With DFT-PBEsol, we obtain for wurtzite-structure Al₀.₇₅Sc₀.₂₅N containing 8.33 at.% magnesium and 8.33 at.% silicon relative to total cations (stress-free, one quasi-random Al28Sc12Si4Mg4N48 cell) (remark: the same calculation in r2SCAN+rVV10 missed its lab check) an electromechanical coupling kt² of 18.3 %.
With DFT (LDA), we obtain for In-doped wurtzite GaN with In on 16.7% of cation sites ((0001) film at 0% biaxial strain, one quasi-random Ga40In8N48 cell) (remark: not checked against measurements) an electromechanical coupling kt² of 2.1 %.
With r2SCAN+rVV10, we obtain for P6_3mc ZnO ((0001) film at -3% biaxial strain) (remark: not checked against measurements) an electromechanical coupling kt² of 4.2 %.
With DFT (LDA), we obtain for Sc-doped wurtzite GaN with Sc on 33.3% of cation sites ((0001) film at +2% biaxial strain, one quasi-random Ga32Sc16N48 cell) (remark: not checked against measurements) an electromechanical coupling kt² of 21.6 %.
With DFT-PBEsol, we obtain for wurtzite Al0.67Sc0.33N with Be on 18.8% of the cation sites and compensating vacancies on 6.25% of the N sites (stress-free, one quasi-random Al23Sc16Be9N45 cell) (remark: the same calculation in r2SCAN+rVV10 missed its lab check) an electromechanical coupling kt² of 27.3 %.
Calculations on wurtzite-structure AlN containing 8.33 at.% calcium and 8.33 at.% zirconium relative to total cations ((0001) film at +2% biaxial strain, one quasi-random Al40Ca4Zr4N48 cell) with r2SCAN+rVV10 (remark: this method missed its lab check) yield an electromechanical coupling kt² of 16.1 %.
With DFT (LDA), we obtain for wurtzite AlN co-doped with 4.17% C and 4.17% O on the anion sublattice (stress-free, Al48C2N44O2 cell) (remark: the same calculation in r2SCAN+rVV10 missed its lab check) an electromechanical coupling kt² of 8.9 %.
Calculations on Lu-doped wurtzite GaN with Lu on 8.33% of cation sites ((0001) film at +1% biaxial strain, one quasi-random Ga44Lu4N48 cell) with r2SCAN+rVV10 (remark: not checked against measurements) yield an electromechanical coupling kt² of 4.4 %.